First-principles data

Calculations on the (001) surface of Ca4Mg in P-421c (11.5 Å film) with HISS yield a density of states within about 0.2 eV of the Fermi energy of 0.776 states/eV per atom.

With DFT-r2SCAN, we obtain for a (110) slab of CoGaTi2 in P4/mmm (slab thickness = 9.8 Å) a mean nearest-neighbour distance of 2.535 angstrom, a distance between the top and bottom atomic planes of the slab of 7.971 angstrom and a min. internuclear distance of 2.430 angstrom.

With PBEsol+DMFT, we obtain for Cr substituting for Ta in Ta2N in P-31m (1 in 18) a largest screened d-shell local moment in the paramagnetic phase of 1.423 Bohr magnetons and a largest instantaneous d-shell magnetic moment of 2.455 Bohr magnetons.

With DFT-HSE06, we obtain for a neutral Ag-on-Ca antisite in CaAg2Si2 in I4/mmm (25-atom cell) a density of states within about 0.4 eV of the Fermi energy of 0.275 states/eV per atom.

Calculations on a (10-11) slab of Au6CuSn12 in R-3 (slab thickness = 7.7 Å) with DFT-HSE06 yield a computed band gap E_g of 0.00 eV.

Calculations on the (110) surface of Zr2InAl in P4/mmm (4.3 Å film) with PET-OMAD-S (machine-learned potential) yield a surface energy σ of 1.45 J/m².

Calculations on a (100) slab of BaSn2Te3 in C2/c (slab thickness = 14.0 Å) with DFT-r2SCAN yield an electron affinity of 4.39 eV.

With rev-vdW-DF2, we obtain for a phosphorus-on-silicon substitution (P_Si) (site 4 of 6) in CSi11 in P-4m2 (1/44 substitution) a density of states within about 0.4 eV of the Fermi energy of 0.121 states/eV per atom.